SnSr2O2S2(010) slab in C2/m, film thickness 3.8 Å by hybrid DFT (HSE06) → average nearest-neighbor distance ⟨dNN⟩ 2.181 Å, film thickness t from the outermost nuclear positions 3.858 Å, smallest interatomic separation 1.966 Å